First-principles data

bare Pt(111) versus amorphous SiO2 with 4.1 OH per nm², initial uptake of tricarbonyl(trimethylenemethane)ruthenium with no inhibitor, precursor at 10 Pa; transition-state theory on optB88-vdW//r2SCAN+rVV10 (no better than guessing on published processes) (remark: r2SCAN+rVV10 missed its lab check on sticking probabilities; first steps on ideal surfaces, not a film's selectivity; one patch of a glass that a learned potential made; the reference surface relaxed to a lower form; the slab has a lower form; this approach missed its lab check on selectivity; uptake on Pt(111) may be too high); decadic logarithm of the uptake rate ratio r(Pt(111))/r(SiO2) at 150 °C 4.6